Calculated properties

Q: What does DD-PBE0 on HSE06 geometries give for substitutional Cr on the Al site (CrAl) in w-aluminium nitride (charge +2, spin 1/2, about Cs symmetry, nucleus: Al with 4 N at 1.87 to 1.97 Å, 3.12 Å from the atom with the most spin, mean of 2 alike)?
A: The ²⁷Al quadrupolar coupling constant is 8.27 MHz and the atomic spin population (Voronoi partitioning) is 0.005 electrons.

Q: What does DD-PBE0 on HSE06 geometries give for the Hf–Ge complex (HfAl–GeAl) in sapphire (aluminium oxide) (charge +1, spin 1/2, about C3 symmetry, nucleus: Al with 6 O at 1.81 to 2.03 Å, 3.77 Å from the atom with the most spin, mean of 3 alike) (remark: this charge is never the stable one)?
A: The ²⁷Al quadrupolar coupling constant is 3.71 MHz and the atomic spin population (Voronoi partitioning) is 0.003 electrons.